Q: What does r2SCAN on HSE06 geometries give for a fluorine-for-oxygen substitution next to an yttrium monovacancy in cubic Y₂O₃ (charge -1, spin 1/2, on the Y site with 6 O at a mean 2.28 Å, about C1 symmetry, nucleus: Y with 6 O at 2.23 to 2.32 Å, 2.3 Å from the atom with the most spin) (remark: this charge is never the stable one; the isotropic part lacks core polarization)?
A: The ⁸⁹Y isotropic hyperfine coupling constant is 6.86 MHz and the anisotropic ⁸⁹Y hyperfine parameter b (A∥ = a + 2b) is -0.46 MHz.